Formula	Method	Remark	Reaction energy for dissociation at 0 K [eV]
gas-phase dissociation Ru(MeCp)H⁺ → RuH + MeCp⁺	ωB97M-V//ωB97X-D3(BJ)	not checked against measurements; a ground state's spin is unsure	4.78